first transition state in the aqueous cleavage of the Si-O bond of Si(OH)F2-OH by HF with H3PO4, 3 further explicit waters, etchant at 1 mol/L, its parts already together, associative path; at this point: Si-F forms / ωB97M-V/SMD//B3LYP-D4 / Wiberg bond index (WBI) for the Si-O bond to the departing group 0.76 / net atomic charge of the silicon centre from intrinsic atomic orbitals 2.01 e / IAO charge on the leaving O -0.92 e / WBI(Si–F, forming) 0.20
wurtzite GaN, B interstitial (B<sub>i</sub>), q = +1, w/o free-carrier scattering, directional avg. / r2SCAN + T-matrix and Boltzmann transport (remark: this method missed its lab check on dopants that give free carriers; the defect's scattering is probably a little low) / defect concentration for a 10% reduction in lattice thermal conductivity at 300 K 7.5e+18 per cm³ / defect concentration for a 50% reduction in lattice thermal conductivity at 300 K 1e+20 per cm³